DFT results

At the DFT (r2SCAN) level, the v(Ca)–H(i) pair in fluorite calcium fluoride (most stable geometry for each charge state) (remark: not checked against measurements) shows a lowest principal value of the elastic dipole (positive if it expands the crystal) (charge -1, Fermi level at the valence band top) of 2.8 eV, a middle principal value of the elastic dipole (positive if it expands the crystal) (charge -1, Fermi level at the valence band top) of 5.7 eV and a highest principal value of the elastic dipole (positive if it expands the crystal) (charge -1, Fermi level at the valence band top) of 6.1 eV.
At the DFT (PBEsol) level, the point defect H(i) in rock-salt magnesium oxide (in the lowest-energy configuration along its migration path) (remark: a rival form or path lies close; not checked against measurements) shows a lowest principal value of the elastic dipole (positive if it expands the crystal) (charge +1, Fermi level at the valence band top) of 1.3 eV, a middle principal value of the elastic dipole (positive if it expands the crystal) (charge +1, Fermi level at the valence band top) of 6.7 eV and a highest principal value of the elastic dipole (positive if it expands the crystal) (charge +1, Fermi level at the valence band top) of 6.7 eV.
According to DFT (r2SCAN), the point defect Li(In) in zinc-blende indium phosphide (most stable geometry for each charge state) has a lowest principal value of the elastic dipole (positive if it expands the crystal) (charge -1, Fermi level at the valence band top) of -7.1 eV, a middle principal value of the elastic dipole (positive if it expands the crystal) (charge -1, Fermi level at the valence band top) of -1.7 eV and a highest principal value of the elastic dipole (positive if it expands the crystal) (charge -1, Fermi level at the valence band top) of -1.7 eV.
According to DFT (r2SCAN), the v(Al)–v(O) pair in sapphire (alumina) (most stable geometry for each charge state) (remark: the supercell may bias an open shell's anisotropy; not checked against measurements) has a lowest principal value of the elastic dipole (positive if it expands the crystal) (charge +1, Fermi level at the valence band top) of 0.3 eV, a middle principal value of the elastic dipole (positive if it expands the crystal) (charge +1, Fermi level at the valence band top) of 5.1 eV and a highest principal value of the elastic dipole (positive if it expands the crystal) (charge +1, Fermi level at the valence band top) of 11.4 eV.
At the hybrid DFT (HSE06) level, the La(Hf)–H(i) pair in HZO (space group Pc) (chemically ordered alloy, most stable configuration at every charge state) (remark: not checked against measurements) shows a lowest principal value of the elastic dipole (positive if it expands the crystal) (charge -2, Fermi level at the valence band top) of 14.0 eV, a middle principal value of the elastic dipole (positive if it expands the crystal) (charge -2, Fermi level at the valence band top) of 19.1 eV and a highest principal value of the elastic dipole (positive if it expands the crystal) (charge -2, Fermi level at the valence band top) of 32.7 eV.
At the DFT (r2SCAN) level, the point defect W(Ga) in beta-gallium oxide (most stable geometry for each charge state) (remark: not checked against measurements) shows a lowest principal value of the elastic dipole (positive if it expands the crystal) (charge +3, Fermi level at the valence band top) of 3.0 eV, a middle principal value of the elastic dipole (positive if it expands the crystal) (charge +3, Fermi level at the valence band top) of 10.1 eV and a highest principal value of the elastic dipole (positive if it expands the crystal) (charge +3, Fermi level at the valence band top) of 10.5 eV.
At the HSEsol level, the Al(Zn)–v(In) pair in IGZO (space group P2/m) (cation-ordered structure, lowest-energy configuration for each charge state) (remark: not checked against measurements) shows a lowest principal value of the elastic dipole (positive if it expands the crystal) (charge -2, Fermi level at the valence band top) of -7.0 eV, a middle principal value of the elastic dipole (positive if it expands the crystal) (charge -2, Fermi level at the valence band top) of -4.2 eV and a highest principal value of the elastic dipole (positive if it expands the crystal) (charge -2, Fermi level at the valence band top) of -3.6 eV.
According to hybrid DFT (HSE06), O on P's site in zinc-blende GaP (space group F-43m) (in its lowest form at each charge) (remark: not checked against measurements) has a lowest principal value of the elastic dipole (positive if it expands the crystal) (charge 0) of -10.6 eV, a middle principal value of the elastic dipole (positive if it expands the crystal) (charge 0) of -10.6 eV and a highest principal value of the elastic dipole (positive if it expands the crystal) (charge 0) of 0.2 eV.
At the DFT (r2SCAN) level, the point defect Al(N) in wurtzite aluminum nitride (space group P63mc) (most stable geometry for each charge state) (remark: not checked against measurements) shows a lowest principal value of the elastic dipole (positive if it expands the crystal) (charge 0) of 24.3 eV, a middle principal value of the elastic dipole (positive if it expands the crystal) (charge 0) of 24.3 eV and a highest principal value of the elastic dipole (positive if it expands the crystal) (charge 0) of 30.6 eV.
According to DFT (r2SCAN), the Al(Si)–B(Si) pair in diamond cubic silicon (most stable geometry for each charge state) has a lowest principal value of the elastic dipole (positive if it expands the crystal) (charge -1, Fermi level at the valence band top) of -11.1 eV, a middle principal value of the elastic dipole (positive if it expands the crystal) (charge -1, Fermi level at the valence band top) of -5.4 eV and a highest principal value of the elastic dipole (positive if it expands the crystal) (charge -1, Fermi level at the valence band top) of -5.4 eV.
At the DFT (r2SCAN) level, the point defect Ta(i) in diamond-cubic germanium (space group Fd-3m) (in the lowest-energy configuration along its migration path) (remark: this method missed its lab check) shows a lowest principal value of the elastic dipole (positive if it expands the crystal) (charge +1, Fermi level at the valence band top) of 6.2 eV, a middle principal value of the elastic dipole (positive if it expands the crystal) (charge +1, Fermi level at the valence band top) of 7.7 eV and a highest principal value of the elastic dipole (positive if it expands the crystal) (charge +1, Fermi level at the valence band top) of 7.7 eV.
At the hybrid DFT (HSE06) level, B on C's site next to B on C's site in 3C-SiC (space group F-43m) (in its lowest form at each charge) (remark: not checked against measurements) shows a lowest principal value of the elastic dipole (positive if it expands the crystal) (charge -1, Fermi level at the valence band top) of 5.9 eV, a middle principal value of the elastic dipole (positive if it expands the crystal) (charge -1, Fermi level at the valence band top) of 18.2 eV and a highest principal value of the elastic dipole (positive if it expands the crystal) (charge -1, Fermi level at the valence band top) of 18.3 eV.